Simulation summary

compound  symmetry  case  method  remark  result
gaseous Hf(NMe2)2(OiPr)  -  name: bis(dimethylamido)(isopropoxo)hafnium  binary-encounter-Bethe (BEB) theory on Hartree-Fock orbitals with an ωB97M-V threshold  not checked against measurements; Hartree-Fock's electronic state may differ from DFT's  electron-impact TICS at 50 eV 27.7 Å²; electron-impact TICS at 70 eV 29.5 Å²; electron-impact TICS at 100 eV 28.8 Å²; electron-impact TICS at 200 eV 23.0 Å²; electron-impact TICS at 500 eV 13.6 Å²; electron-impact TICS at 1000 eV 8.25 Å²
an α-In2Se3-type monolayer of In2S3  -  uniform polarization reversal at fixed lattice, starting with the fourfold metal below and sixfold above, s is the path length over all atoms  r²SCAN+rVV10  not checked against measurements  vacuum-to-vacuum electrostatic potential step (top minus bottom, s = 5.43 Å) 1.64 V
non-crystalline In–Ga–Zn oxide with [In]:[Ga]:[Zn] = 10:1:1  -  O atom (bonded to 2 In and 1 Ga at 1.83 to 2.13 Å) (the higher in coupling of 2 such), quenched structure 1, no defects  r2SCAN  such values missed their lab check; a learned potential made the glass  NQCC C_Q for ¹⁷O 4.66 MHz; asymmetry parameter η of the electric field gradient tensor 0.47
amorphous SiO2 surface carrying 4.1 × 10¹⁴ OH/cm²  -  band of the antisymmetric C-H stretch of CH3 bonded to N (the lower in wavenumber of 2 such; one mode per cell) at the reacting site after the step O-H* + SiMe3(NMe2) → O-SiMe2(NMe2)* + CH4, 1.5 nm² surface cell  PBEsol  one small patch, and a learned potential made the glass; the product may have lower forms  average bond length for the stretching mode 1.105 Å
gas-phase dissociative ionization e⁻ + MnCp2 → MnCp⁺ + Cp + 2 e⁻  -  -  r²SCAN-D4//ωB97X-D3(BJ)  not checked against measurements; a ground state's spin is unsure  thermodynamic threshold (T = 0 K) 9.78 eV
bare α-Al2O3(0001)  -  ordered monolayer of the sulfonic acid C4H10O3S (R-SO3H → RSO3* + H*, R = butyl, H* on a surface anion), 3.41 molecules per nm², 2 per cell  optB88-vdW on rev-vdW-DF2 geometries  not checked against measurements  average reaction energy per adsorbate (uncoated surface and gas as reference, negative = favourable) -3.47 eV
adsorption layer of CH3O on the molybdenum/nitrogen-terminated (001) facet of beta-phase Mo2N  -  supercell area of 1.08 nm²  rev-vdW-DF2  not checked against measurements  adlayer formation energy per adsorbate at 0.9 nm⁻², from CH4(g), H2O(g) and H2(g) -0.05 eV; adlayer formation energy per adsorbate at 2.8 nm⁻², from CH4(g), H2O(g) and H2(g) -0.03 eV; adlayer formation energy per adsorbate at 4.6 nm⁻², from CH4(g), H2O(g) and H2(g) -0.05 eV; adlayer formation energy per adsorbate at 5.6 nm⁻², from CH4(g), H2O(g) and H2(g) -0.05 eV; adlayer formation energy per adsorbate at 7.4 nm⁻², from CH4(g), H2O(g) and H2(g) -0.05 eV; adlayer formation energy per adsorbate at 8.3 nm⁻², from CH4(g), H2O(g) and H2(g) -0.01 eV
gas-phase reaction SiBr2(CH3)2 → SiBr(CH2)(CH3) + HBr  -  -  PBE0-D3(BJ)  not checked against measurements  enthalpy of reaction at 298 K 329.2 kJ mol⁻¹; reaction entropy ΔS at T = 298 K and p = 1 bar 154 J/(mol K)
unsupported 8-cation-layer (100) slab cleaved from ferroelectric o-Hf0.5Zr0.5O2 (Pca21)  -  polar c axis, alternating Hf/Zr planes, 2 × (O → 2 F) per 26 Å² surface cell on each side  HSE06 on r²SCAN+rVV10 geometries  not checked against measurements; the k-mesh can miss a band edge  IP of the P+ surface 10.22 eV; ionization energy (IE) at the face with negative polarization charge 10.45 eV; electron affinity of the positive polar surface 4.64 eV; EA (negative polar face) 4.87 eV; computed band gap (counting any surface states) 5.58 eV
CuAu-ordered GaAlAs2  -  point defect O_{i}, atomically ordered alloy  HSE06  a lower state may be missing; this method missed its lab check  trap level E_t − E_v (0/2-) 1.17 eV; trap depth E_c − E_t (0/2-) 0.67 eV
a-Si3N4 with 4.3 NH2/nm² and 4.3 NH/nm²  -  tetrakis(dimethylamido)hafnium adsorbed on a full inhibitor layer of acetic acid (bound by AcOH + NH2* → C2H3O2* + NH3; 4.3 per nm²), supercell area 1.16 nm², p_gas = 10 Pa  transition-state theory on ωB97M-V//r²SCAN+rVV10  not checked against measurements; one patch of a glass that a learned potential made; the slab has a lower form; with estimated vibrations  common logarithm of the fraction of sites occupied by the intact molecule at equilibrium at 250 °C, disregarding reactions -6.6
monoclinic hafnium oxide  P21/c  point defect Mn_{Hf}, charge -1, spin 2, about C1 symmetry, nucleus: O with 3 Hf at 2.06 to 2.11 Å, 2.72 Å from the atom with the most spin  HSE06  -  PAW-sphere p spin population of the atom 0.011 electrons